Formula  Space group  Case  Functional  Electronic density of states near the Fermi level (within about 0.4 eV) [states/eV per atom]
KV3Sb5  P6/mmm  Si substituting for Sb (3-fold site), 1 in 15  r2SCAN+SOC  0.520
Sc2NbSi2 (scandium niobium silicide)  #127  W-on-Sc substitution, 1 in 12  LDA  0.758
intermetallic MgGa3  #139  neutral Ga vacancy (site 1 of 2), 36-atom cell  r2SCAN  0.358
Sr2Pt4Ga3As (strontium platinum gallium arsenide)  #21  neutral Ga vacancy (4-fold site), 30-atom cell  HSE06  0.291